Simulation summary

compound; symmetry; case; theory; remark; electron band mass [m_0]; expt.
Cs2NaYCl6; Fm-3m; -; DFT-PBEsol; -; 1.62; -
MgGaAlO4; Imma; -; DFT-PBE; -; 0.32; -
MgO; Fm-3m; -; DFT-r2SCAN; -; 0.37; -
SrCaTiSnO6; I-4; (100) in-plane biaxial strain of -1.5%; DFT-PBE; doubtful; 0.74; -
Sc3Y2AlN6; P3m1; -; AM05; -; 0.87; -
ordered Mg0.5Zn0.5Te0.25Se0.75; Fmm2; (001) in-plane biaxial strain of +1.5%; PBE+D3(BJ); -; 0.14; -
SnSi9; I-4; on the lattice of GeSi9; GFN1-xTB (tight binding); doubtful; 0.40; -
ordered Ga0.8Al0.2P0.2As0.8; I-4m2; -; DFT-PBEsol; -; 0.06; -
ordered Ba0.5Sr0.5Hf0.5Ti0.5O3; F-43m; -; TPSS; -; 0.65; -
4H-SiC; -; -; LDA (VWN); -; 0.36; electron mass = 0.36 m_e (4H, 300 K)
Pb2TiSnO6; Pmm2; -; DFT (LDA); -; 0.58; -
wurtzite GaP; P6_3mc; (10-10)-plane biaxial strain: +1.6%, cell clamped out of plane; GLLB-SC; -; 0.19; unstrained GaP (F-43m): electron mass = 0.254 m_e
LiLaTa2O7; I-4m2; -; AM05; -; 0.50; -
ordered Mg0.5Cd0.5SnO3; R3; pressure: 5 GPa; DFT (LDA); -; 0.22; -
ordered AlP0.5As0.5; R3m; -; r2SCAN+D3(BJ); -; 0.32; -
Sc2YAlO6; P-6m2; -; DFT-PBEsol; -; 0.62; -